{"compound": "ZnMnTi2O6", "space_group": "R3", "method": "derived from displacements and Berry phases for the dielectric response (r2SCAN+U)", "mean wavenumber of the polar vibrational modes [cm^-1]": 254}
{"compound": "tetragonal gadolinium molybdate", "method": "derived from displacements and Berry phases for the dielectric response (r2SCAN)", "mean wavenumber of the polar vibrational modes [cm^-1]": 152}
{"compound": "MgNiP2O7", "space_group": "C2", "method": "derived from displacements and Berry phases for the dielectric response (r2SCAN+U)", "mean wavenumber of the polar vibrational modes [cm^-1]": 203}
{"compound": "LiV3O6", "space_group": "R3", "method": "derived from displacements and Berry phases for the dielectric response (r2SCAN+U)", "mean wavenumber of the polar vibrational modes [cm^-1]": 297}
{"compound": "Gd2MgO4", "space_group": "Pnma", "method": "derived from displacements and Berry phases for the dielectric response (r2SCAN)", "mean wavenumber of the polar vibrational modes [cm^-1]": 212}
{"compound": "Fe8O9", "space_group": "P-1", "method": "derived from displacements and Berry phases for the dielectric response (r2SCAN+U)", "mean wavenumber of the polar vibrational modes [cm^-1]": 286}
{"compound": "brownmillerite (tetracalcium aluminoferrite)", "method": "derived from displacements and Berry phases for the dielectric response (r2SCAN+U)", "mean wavenumber of the polar vibrational modes [cm^-1]": 199}